DFT results

The (210) surface of antiperovskite Ca3SnO [Pm-3m] was studied in r²SCAN, where its surface energy equals 1.09 J m-2.

The (10-1) surface of TlInO2(OH)2 [Pm] was studied in r²SCAN+rVV10 (remark: may be polar), where its surface energy equals 1.07 J m-2.

Within r²SCAN+rVV10, the (11-23) surface of Fr2Te [P6_3/mmc] is found to have a surface energy of 0.29 J m-2.

The (0001) surface of In2Sb2Te3 [R-3m] was studied in r²SCAN+rVV10, where its surface energy equals 0.23 J m-2.